Simulation summary

According to r²SCAN, HfNb3CN3 (Amm2, No. 38) has a formation enthalpy of -1.25 eV atom⁻¹.
According to PET-MAD-S 1.6 (machine-learned potential), ordered Zr0.125Ti0.875Si (Pmmm, No. 47) has a formation enthalpy of -0.53 eV atom⁻¹.
At the GGA-PBEsol level, beta-Sn3N4 shows a formation enthalpy of 0.22 eV atom⁻¹.
At the MACE-MPA-0 (machine-learned potential) level, the cadmium ruthenium platinum carbide Cd6RuPtC2 (P4/mmm, No. 123) shows a formation enthalpy of 0.92 eV atom⁻¹.
According to r²SCAN, the V-W compound VW (R-3m, No. 166) (remark: doubtful: it includes the strain energy of another functional's geometry) has a formation enthalpy of 0.31 eV atom⁻¹.
At the PBE+D2 level, beta-quartz SiO2 (remark: doubtful: it includes the strain energy of another functional's geometry) shows a formation enthalpy of -2.81 eV atom⁻¹. Measurements on SiO2 (c II, P3121) find a formation enthalpy of -910.7 kJ/mol (298.15 K, crystalline form stable below 848 K).
At the WC level, the nickel cadmium germanide Ni4CdGe (P-6m2, No. 187) shows a formation enthalpy of -0.03 eV atom⁻¹.
According to PBE+U, NaCoP2O7 (C2, No. 5) has a formation enthalpy of -2.34 eV atom⁻¹.
At the rev-vdW-DF2 level, SnSi4C3Ge2 (R3m) shows a formation enthalpy of 0.10 eV atom⁻¹.
At the GGA-PBE level, GeTeO4 (Cmmm) shows a formation enthalpy of -1.09 eV atom⁻¹.
According to GGA-PBE, ordered Mg0.5Cd0.5Te (R3m, No. 160) has a formation enthalpy of -0.67 eV atom⁻¹.
At the GGA-PBEsol level, an isolated sheet of barium tin oxide BaSn3O4 shows a formation enthalpy of -1.56 eV atom⁻¹.